DFT results

At the PBEsol on r2SCAN geometries level, the model's 4 Hf atoms bonded to five O in the amorphous HfO2 in a stack of TiN(111)/amorphous HfO$_{2}$/TiN(111) with an excess of 5.2 O atoms nm⁻² (remark: atoms' shifts narrowly missed their lab check; one small model of the interface; the stack has a lower, rebuilt form; the shift's zero is unsure by a few tenths of an eV; the frozen core made Hf's shifts 21% too large in test molecules) shows an average Hf 4f binding energy shift without final-state screening, with zero at the mean line in amorphous HfO$_{2}$ at a distance of 3 to 5.5 Å from the metal of -0.45 eV, a min. initial-state Hf 4f BE shift vs. the mean BE in a-HfO$_{2}$, 3–5.5 Å from the metal of -0.93 eV and a Hf 4f ΔBE (initial state, max) vs. the a-HfO$_{2}$ average at 3–5.5 Å from the metal of 0.08 eV.